YB₄ (yttrium tetraboride) in #127, substitutional tellurium on the boron site (site 2 of 3), 1 out of 32; TM (remark: doubtful: it includes the strain energy of another functional's geometry); substitution energy 5.2 eV
BeHg₃Te₄ in #38, substitutional bismuth on the tellurium site (next to 1 Be and 3 Hg), 1 out of 16; DFT (r2SCAN); substitution energy 1.3 eV
CaPd₄Al₆ in #187, substitutional platinum on the palladium site (9-fold site), 1 out of 12; DFT (PBEsol); substitution energy -0.7 eV
Ba2Ag4Bi3Sb in C222, Mn substituting for Bi (5-fold site), 1 in 9; DFT (r2SCAN) (remark: doubtful); substitution energy 1.6 eV
altaite (lead(II) telluride), substitutional niobium on the lead site, 1 out of 16; MACE-MPA-0 (machine-learned potential); substitution energy 1.5 eV
cubic cuprous nitride, substitutional molybdenum on the copper site, 1 out of 24; SOGGA; substitution energy 2.1 eV
trirutile zinc tantalate, substitutional zirconium on the tantalum site, 1 out of 8; PET-OMAD-S (machine-learned potential); substitution energy 0.4 eV
Ag₃TeSe₃Br in #160, substitutional antimony on the selenium site, 1 out of 12; DFT (PBEsol); substitution energy 0.9 eV
akimotoite (magnesium metasilicate) in #148, substitutional arsenic on the magnesium site, 1 out of 8; rev-vdW-DF2 (remark: doubtful: it includes the strain energy of another functional's geometry); substitution energy 8.6 eV
PtPdSn₄ in #123, substitutional copper on the platinum site, 1 out of 4; DFT (PBEsol); substitution energy 1.4 eV
HfRuGe in #9, substitutional bismuth on the germanium site (next to 3 Hf and 6 Ru), 1 out of 12; hybrid DFT (HSE06); substitution energy 2.2 eV
MgPd₂Ga in #123, substitutional zinc on the gallium site, 1 out of 8; DFT (PBEsol) (remark: doubtful: it relaxed to a cell whose proportions differ from the given one's by over 8%); substitution energy 0.2 eV
Al₄C₂SSe in #82, substitutional antimony on the selenium site, 1 out of 8; r2SCAN+rVV10; substitution energy 3.9 eV
Ga₇AlP₃As₅ in #8, substitutional sulfur on the arsenic site (site 4 of 5), 1 out of 10; DFT (PBEsol) (remark: doubtful); substitution energy 0.2 eV
Gd3CI3 in P21/m, Zr substituting for Gd (3-fold site), 1 in 12; DFT (PBEsol); substitution energy 0.4 eV
Y₄AlS₃ in #65, substitutional cadmium on the aluminum site, 1 out of 4; PET-OMat-S (machine-learned potential); substitution energy 0.4 eV
Ta₄Cr₂C₃ in #156, substitutional hafnium on the tantalum site (site 4 of 4), 1 out of 16; DFT (r2SCAN); substitution energy 0.2 eV
PtCu₃ in #221, substitutional rhodium on the platinum site, 1 out of 8; DFT (PBEsol); substitution energy 0.8 eV
EuCuOSe in #129, substitutional zirconium on the europium site, 1 out of 8; SevenNet-0 (machine-learned potential); substitution energy -1.6 eV
MoPd₉Ag₂ in #123, substitutional magnesium on the silver site, 1 out of 4; r2SCAN+SOC; substitution energy -1.7 eV
Cu₂GeSSe₂ in #8, substitutional antimony on the germanium site, 1 out of 5; PET-OMat-S (machine-learned potential); substitution energy 0.3 eV
SiO2 in P6322, Te substituting for Si, 1 in 12; DFT (r2SCAN); substitution energy 7.7 eV
Ba₂MnO₃ in #15, substitutional rubidium on the barium site (site 2 of 2), 1 out of 8; DFT (r2SCAN) (remark: not the ground state); substitution energy 1.9 eV
CoPt₆In in #47, substitutional palladium on the cobalt site, 1 out of 4; DFT (PBEsol); substitution energy 0.2 eV
MgZrGa2 in P4/mmm, Si substituting for Ga, 1 in 16; DFT (r2SCAN); substitution energy 0.5 eV
GeS2 in I-42d, Ir substituting for Ge, 1 in 10; DFT (r2SCAN); substitution energy 2.2 eV
pyrite-type PbO2 in Pa-3, Se substituting for O, 1 in 16; MS1 (remark: doubtful: it includes the strain energy of another functional's geometry); substitution energy 3.0 eV
Sc₂CoSnO₆ in #146, substitutional sulfur on the oxygen site (site 1 of 2), 1 out of 24; DFT (PBEsol); substitution energy 3.6 eV
hexagonal lanthanum(III) oxide, substitutional lead on the lanthanum site, 1 out of 18; SevenNet-0+D3(BJ) (machine-learned potential); substitution energy 6.1 eV
Fe₄Al₃Ge in #123, substitutional lead on the aluminum site (site 2 of 2), 1 out of 12; DFT (r2SCAN) (remark: doubtful: it relaxed to a cell whose proportions differ from the given one's by over 8%); substitution energy 2.0 eV
Pt₂Co₂SiGe in #99, substitutional gallium on the silicon site, 1 out of 4; mBEEF (remark: doubtful: it includes the strain energy of another functional's geometry); substitution energy 0.2 eV
post-perovskite calcium iridate, substitutional selenium on the oxygen site (4-fold site), 1 out of 18; DFT (PBEsol); substitution energy 4.6 eV